DFT results

We ran GLLB-SC on Pd2PtS6 (P21/c) and found that its theoretical GLLB-SC direct–fundamental gap difference is 0.62 eV.

We ran GLLB-SC on chalcopyrite GaAlAs2 (I-42d) and found that its theoretical GLLB-SC direct–fundamental gap difference is 0.00 eV.

We ran GLLB-SC on GaLiNbRh (F4̄3m) and found that its theoretical GLLB-SC direct–fundamental gap difference is 0.54 eV.